Simulation summary

Sc6YGaO12 (R-3)
functional: MACE-MPA-0 (machine-learned potential)
average volume per atom: 12.4 Å³/atom

AgCsO2 (C2/c)
functional: DFT (PBEsol)
lowest optical-branch frequency at the BZ center (negative for an imaginary mode): 49.31 cm^-1
mean electronic dielectric constant ε_∞: 3.867
zero-frequency electronic refractive index (directional average): 1.966